Formula; Symmetry; Functional; Formation energy [eV per atom]
cesium metatitanate; #63; DFT-HSE06; -2.4
BaZrF6; P21/c; r2SCAN+rVV10; -4.2
GaFe₁₅Ge₄; #123; DFT-r2SCAN; -0.1
Fr₃As₂Cl₉; #62; r2SCAN+rVV10; -1.6